First-principles data

[r²SCAN] tetragonal Ce3Ta2N6 (#139), (001) slab: vacuum work function = 2.49 eV
[r²SCAN] YSi2 (Cmmm), (170) surface: vacuum work function = 4.03 eV [measured: YSi2 (phase not stated): work function 3 eV]
[r2SCAN+rVV10] alpha-MoGe2, (100) slab: vacuum work function = 4.92 eV
[r²SCAN] Ti4GaC3 (P63/mmc), (10-12) surface: vacuum work function = 3.49 eV
[r²SCAN] cubic W (#223), (210) slab: vacuum work function = 4.45 eV [measured: W (phase not stated): work function 4.36 eV ((210) face, 78 K, field emission)]
[r²SCAN] monoclinic NbW4 (#12), (510) slab: vacuum work function = 4.69 eV
[r²SCAN] orthorhombic Ni4GaGe3 (#26), (150) slab, non-spin-polarized: vacuum work function = 4.80 eV
[r²SCAN] tetragonal Ta3B2 (#127), (201) slab: vacuum work function = 4.45 eV
[r²SCAN] monoclinic Zr5O2 (#15), (510) slab: vacuum work function = 3.68 eV
[r2SCAN+rVV10] β-MoB (#63), (130) slab: vacuum work function = 4.80 eV
[r²SCAN] La3ZnO (Cmcm), (150) surface: vacuum work function = 2.73 eV
[PBEsol] rhombohedral Ge5Te6 (#166), (01-18) slab: vacuum work function = 4.66 eV
[r²SCAN] rhombohedral Hf2CBi (#166), (0001) slab: vacuum work function = 4.83 eV
[r²SCAN] monoclinic ordered Zr0.5Ti2.5N2 (#12), (11-2) slab: vacuum work function = 3.19 eV
[r²SCAN] fluorite-type PtGa2, (211) slab: vacuum work function = 4.45 eV
[r²SCAN] Ti2CO (I41/amd), (001) surface: vacuum work function = 3.22 eV
[r²SCAN] A15 V3Ge, (210) slab: vacuum work function = 4.22 eV
[r²SCAN] orthorhombic Ta2Pd (#69), (001) slab: vacuum work function = 4.17 eV
[r²SCAN] cubic Ni3Sn7 (#229), (211) slab, non-spin-polarized: vacuum work function = 4.30 eV
[r²SCAN] triclinic Pd13Ge2 (#2), (-211) slab: vacuum work function = 4.96 eV
[r²SCAN] trigonal PrPa2O6 (#164), (01-11) slab: vacuum work function = 2.94 eV
[r²SCAN] monoclinic Hf4ZrC4 (#12), (101) slab: vacuum work function = 3.35 eV
[r2SCAN+rVV10] Pd20Te7 (R-3), (01-12) surface: vacuum work function = 4.80 eV
[r²SCAN] tetragonal Ti5InSb2 (#140), (112) slab: vacuum work function = 3.71 eV